With DFT-r2SCAN, we obtain for CsAcRu2O7 (P4/mmm) an E_form of -1.86 eV per atom.
With DFT-r2SCAN, we obtain for Rb2Sr(O2)2 (Ibam) a cell volume per atom of 21.4 Å³ per atom.
With DFT-r2SCAN, we obtain for BaSn3 (R-3m) a total magnetic moment per atom of 0.00 μB per atom.
Calculations on Zr2Zn (I4/mmm) with the RPA on formation and cohesion (on PBE's orbitals) yield a cohesive energy in the random-phase approximation of 4.46 eV per atom and a ΔE_f^RPA of -0.19 eV per atom.